First-principles data

## nickel platinum telluride NiPtTe10 (C2/m), biaxial ε∥ = +1%, (001) plane
PBEsol+DMFT results
largest lasting moment of a d shell in the paramagnet: 0.105 μB
largest instantaneous moment of a d shell: 1.022 μB
mass enhancement of the quasiparticles: 1.067

## magnesium manganese oxide Mg3MnO4 (Cmmm), in the Mg3CuO4 lattice
PBEsol+DMFT results
largest lasting moment of a d shell in the paramagnet: 4.825 μB
largest instantaneous moment of a d shell: 4.842 μB

## potassium yttrium iron chloride KYFeCl6 (P312)
PBEsol+DMFT results
largest lasting moment of a d shell in the paramagnet: 3.862 μB
largest instantaneous moment of a d shell: 3.880 μB

## CrBO4 (I-4)
PBEsol+DMFT results
largest lasting moment of a d shell in the paramagnet: 0.976 μB
largest instantaneous moment of a d shell: 1.808 μB
mass enhancement of the quasiparticles: 2.768